Computed values

Compound & System & Functional & Remark & Shortest bond from adsorbate Ru to surface Ru [angstrom] & Shortest bond from adsorbate C to surface Ru [angstrom] & Shortest bond from adsorbate O to surface Ru [angstrom] & Largest change in C-O bond length on adsorption [angstrom] & Largest change in Ru-C bond length on adsorption [angstrom] & Maximum adsorption-induced C–C bond length change [angstrom] \\
\hline
tricarbonyl(2,3-dimethylbutadiene)ruthenium adsorbed on bare Ru(0001) & non-dissociative adsorption, θ = 0.99 nm⁻² & r2SCAN+rVV10 & at best metastable, as a reacted form is lower in r2SCAN+rVV10 & 2.76 & 2.13 & 2.12 & 0.103 & 0.089 & -0.013 \\